DD-RSH-CAM predicts that CaSn2S3 (P-3m1, trigonal) (cell parameters taken from CaSn2Se3) has a theoretical band gap of 1.16 eV. SevenNet-l3i5 (machine-learned potential) gives Li2Zn2AsP (Cm) (+1.2% uniaxial strain along [100]) a volume per atom of 16.3 A^3/atom. r²SCAN+SOC predicts that Ga3SbN3As (P3m1, trigonal) has a near-Fermi-level density of states (DOS, window half-width ≈ 0.2 eV) of 0.113 states/eV per atom. r2SCAN meta-GGA gives Rb2N2F (C2/m, monoclinic) a theoretical band gap of 0.00 eV.